## La4NiPt3Sn2 (Cm)
PBEsol results
density of states within about 0.2 eV of the Fermi level: 0.683 states/eV per atom

## MgSc₂Ir (P4/mmm), under biaxial strain of -0.5% in the (110) plane
OFR2 results
density of states within about 0.2 eV of the Fermi level: 0.582 states/eV per atom
mean Fermi velocity: 3.937 10⁵ m/s
energy relative to the unstrained cell: 0.114 meV/atom
mean in-plane stress, positive in tension: -0.493 GPa

## Co₃Ga (Fm3̄m)
PBEsol+SOC results
density of states within about 0.2 eV of the Fermi level: 1.263 states/eV per atom
largest spin moment on one atom: 1.684 μB
largest orbital moment on one atom, in size: 0.099 μB

## Fe₃CoPdMn (P3m1), external pressure of 10 GPa
r2SCAN results
density of states within about 0.2 eV of the Fermi level: 0.572 states/eV per atom
spin polarisation near the Fermi level: -59.41 %
largest spin moment on one atom: 3.542 μB

## Heusler Co₂MnGa (Fm3̄m), uniaxial [110] strain of -2.4%
PBEsol results
density of states within about 0.2 eV of the Fermi level: 0.549 states/eV per atom
mean Fermi velocity: 1.880 10⁵ m/s
spin polarisation near the Fermi level: 76.09 %
largest spin moment on one atom: 2.643 μB
magnetocrystalline anisotropy (positive for an easy axis): -0.013 meV/atom
magnetocrystalline anisotropy per volume (positive for an easy axis): -0.185 MJ/m³
experiment: unstrained Co2MnGa (L21, Fm-3m): ordered moment = 3 μB (for Mn)

## HfMnCoRh (F4̄3m), uniaxial [001] strain of +1%
PBEsol+SOC results
density of states within about 0.2 eV of the Fermi level: 0.496 states/eV per atom
largest spin moment on one atom: 3.590 μB
largest orbital moment on one atom, in size: 0.053 μB

## AlB2-type NbB₂
optB88-vdW results
density of states within about 0.2 eV of the Fermi level: 0.374 states/eV per atom
mean Fermi velocity: 7.709 10⁵ m/s

## Co2Pt5Ni3 (C2/m), -0.8% biaxial strain in the (001) plane
PBEsol results
density of states within about 0.2 eV of the Fermi level: 1.280 states/eV per atom
spin polarisation near the Fermi level: -54.37 %
largest spin moment on one atom: 1.895 μB
energy relative to the unstrained cell: 2.193 meV/atom
mean in-plane stress, positive in tension: -3.298 GPa

## Ta₃Co₄Al (P4/mmm)
SCAN results
density of states within about 0.2 eV of the Fermi level: 0.548 states/eV per atom

## CaCrS₂ (P4/nmm)
PBEsol results
density of states within about 0.2 eV of the Fermi level: 0.318 states/eV per atom
spin polarisation near the Fermi level: -7.82 %
largest spin moment on one atom: 3.063 μB
magnetocrystalline anisotropy (positive for an easy axis): 0.040 meV/atom
magnetocrystalline anisotropy per volume (positive for an easy axis): 0.315 MJ/m³
orbital moment of the most magnetic element: -0.023 μB

## LaSm₃N₄ (Pm3̄m), ε = -3.6% along [110], all other strain components zero
r2SCAN results
remark: doubtful: the average over energy may be far from the value at the Fermi level itself, and can even change the other way
density of states within about 0.2 eV of the Fermi level: 0.289 states/eV per atom

## AgNaZn₃O₄ (Cm)
PBEsol results
density of states within about 0.2 eV of the Fermi level: 0.064 states/eV per atom

## Co3Pt (P-6m2)
mBEEF results
density of states within about 0.2 eV of the Fermi level: 0.686 states/eV per atom
mean Fermi velocity: 4.125 10⁵ m/s
spin polarisation near the Fermi level: -57.58 %
largest spin moment on one atom: 1.913 μB

## MgSmPd4In2 (R-3m)
LDA (VWN) results
density of states within about 0.2 eV of the Fermi level: 2.166 states/eV per atom
spin polarisation near the Fermi level: 78.05 %
largest spin moment on one atom: 5.497 μB

## MoP₂ (Cmc2₁), external pressure of 9 GPa
rev-vdW-DF2 results
density of states within about 0.2 eV of the Fermi level: 0.163 states/eV per atom

## ordered Sr₀.₅Ca₁.₅CoAgN (Fmmm)
OFR2 results
remark: doubtful
density of states within about 0.2 eV of the Fermi level: 0.491 states/eV per atom